Formula & Symmetry & Case & Method & Remark & Result \\
\hline
AlN & P6$_3$mc, hexagonal & nickel on the aluminum sublattice at a threading mixed dislocation with b = 1/3⟨11-23⟩, Burgers vector 1/3⟨11-23⟩, line along [0001], glide plane (1-100), lowest core structure found, one defect per 10.0 Å of line & r2SCAN meta-GGA & - & Ni nearest-neighbour distance at the dislocation core (q = -1) 1.89 Å; Löwdin atomic charge of Ni at the dislocation core (defect charge state -1) 1.12 e; Hirshfeld-projected atomic moment of nickel at the dislocation core for defect charge -1 1.38 Bohr magnetons; separation between the most favourable binding site and the centre of the dislocation core in charge state -1 4.3 Å; percentage excess in Voronoi volume, in the pristine core, at its preferred site in charge state -1 6.3 % \\
extra Ni atom in organosilicate glass (SiCOH) with one methyl group to three Si & - & charge +2, mean over cells' lowest sites & r2SCAN meta-GGA & this method missed its lab check; the glass is a bond-switching model & first-neighbour distance of the Ni atom 2.04 Å \\
Si & Fd$\bar{3}$m, cubic & substitutional Ni on the Si site at a perfect screw dislocation, Burgers vector 1/2⟨110⟩, line along ⟨110⟩, core structure: glide set, reconstructed with a double period, one defect per 15.4 Å of line & r2SCAN meta-GGA & - & nearest-neighbor distance of Ni in bulk, q = -1 2.25 Å; Löwdin atomic charge on Ni in the bulk (q = -1) 0.61 e; Hirshfeld magnetic moment of Ni in the bulk in charge state -1 1.00 Bohr magnetons \\
Au & Fm-3m & Ni on Au's site at the 1/2⟨110⟩ edge dislocation, Burgers vector 1/2⟨110⟩, line along ⟨112⟩, glide plane (111), one defect per 10.0 Å of line & DFT (PBEsol) & - & Ni nearest-neighbour distance in bulk 2.82 Å; q_Löwdin(Ni), bulk 0.18 e \\
InP & F$\bar{4}$3m, cubic & interstitial Ni at the core of the 30° Shockley partial dislocation with P core atoms, Burgers vector 1/6⟨112⟩, line along ⟨110⟩, glide plane (111), core structure: glide set, with its core atoms paired along the line, one defect per 16.7 Å of line & r2SCAN meta-GGA & - & nearest-neighbor distance of Ni in bulk, q = +1 2.27 Å; Löwdin atomic charge on Ni in the bulk (q = +1) 0.66 e; Hirshfeld magnetic moment of Ni in the bulk in charge state +1 0.64 Bohr magnetons \\